Calculated properties

formula  case  functional  remark  binding energy of occupied level 16 (counted from the highest, with levels of like energy grouped) [eV]  binding energy of occupied level 17 (counted from the highest, with levels of like energy grouped) [eV]  binding energy of occupied level 18 (counted from the highest, with levels of like energy grouped) [eV]  binding energy of occupied level 19 (counted from the highest, with levels of like energy grouped) [eV]  binding energy of occupied level 20 (counted from the highest, with levels of like energy grouped) [eV]
gaseous SiMe3(NC4H8)  name: trimethyl(pyrrolidino)silane  G0W0@ωB97X-D3(BJ)//ωB97X-D3(BJ)  not checked against measurements  21.9  22.7  23.1  23.9  27.9